| Compound | Space group | Case | Method | Remark | Substitution energy [eV] |
|---|---|---|---|---|---|
| AuBaGe | No. 194 | substitutional In impurity at the Au site, 1 of 8 replaced | optB88-vdW | doubtful: it includes the strain energy of another functional's geometry | 0.19 |